DFT results

formula & space group & method & remark & result \\
\hline
orthorhombic Sr$_2$SnS$_3$F$_2$ & Pnma, orthorhombic & r2SCAN shifted to the HSE06 gap & - & n$_a$(589 nm) 2.17; n$_b$(589 nm) 2.28; refractive index n$_c$ at 589 nm 2.12 \\
LaCoIn5 & P4/mmm & r²SCAN & - & incompressibility 64 GPa \\
FeRh2Cu2 & R-3m & r²SCAN & - & wavelength of the dip in reflectivity 660 nm; R at the reflectance dip 60 % \\
Pd3Bi & Pmma & r²SCAN & metallic, and in good metals electrons carry most of the heat & K/G 4.56; longitudinal wave speed c$_L$ 3.75 km s⁻¹; sound velocity v$_T$ (shear mode) 1.54 km s⁻¹; average sound velocity 1.75 km s⁻¹; characteristic Debye temperature Θ 201 K; minimum lattice thermal conductivity 0.57 W/mK \\